Simulation summary

[DFT-r2SCAN] SrPtIn4 (space group Cmcm), (010) surface (remark: on (010), next to In and Sr): kinetic barrier to dissociative adsorption of N₂ gas with the r2SCAN meta-GGA = 2.29 eV, ΔE‡_diss(N₂*, r²SCAN) = 2.54 eV, N₂ dissociation TS energy (r2SCAN) = 2.290 eV
[DFT-r2SCAN] Ga₃ZnCa₂(20-1) surface (space group Cm) (remark: on the CaGa side of (20−1), next to Ca and Ga): kinetic barrier to dissociative adsorption of N₂ gas with the r2SCAN meta-GGA = 1.44 eV, ΔE‡_diss(N₂*, r²SCAN) = 1.72 eV, N₂ dissociation TS energy (r2SCAN) = 1.442 eV, DFT-r2SCAN energy of side-by-side N₂ dissociation products = 0.16 eV